1. oxygen (O) [C2/m]: r2SCAN+D4 calculated density 2.28 g/cm3, formation energy with respect to competing phases 166 meV atom⁻¹; vs observed: O2 (solid, Pm-3n): density 1.359 g/cm³ (solid at melting point)
2. tetragonal V2O(PO4): r2SCAN+rVV10 calculated density 3.97 g/cm3, cohesive energy Ec 6.03 eV per atom, DOS at EF 0.14 per eV per atom
3. Li3Mn4Ni4Ge4 [R3m]: r²SCAN calculated density 6.66 g/cm3, formation energy with respect to competing phases 10 meV atom⁻¹, cohesive energy Ec 3.79 eV per atom, DOS at EF 0.25 per eV per atom
4. CsFe2O4 [P-1]: r2SCAN+U calculated density 4.75 g/cm3, formation energy with respect to competing phases 76 meV atom⁻¹
5. Na2BaW2O8 [P-3]: r²SCAN calculated density 4.24 g/cm3, formation energy with respect to competing phases 82 meV atom⁻¹, cohesive energy Ec 5.80 eV per atom
6. NaLi3Pt2Bi2 [R3m]: r²SCAN calculated density 9.77 g/cm3, cohesive energy Ec 3.20 eV per atom, DOS at EF 0.312 per eV per atom
7. HfMoSn4 [F222]: r²SCAN calculated density 9.19 g/cm3, formation energy with respect to competing phases 80 meV atom⁻¹, cohesive energy Ec 4.22 eV per atom, DOS at EF 0.59 per eV per atom
8. Ba4PdH2F6 [I4/mmm]: r²SCAN calculated density 5.13 g/cm3, formation energy with respect to competing phases 15 meV atom⁻¹, cohesive energy Ec 4.77 eV per atom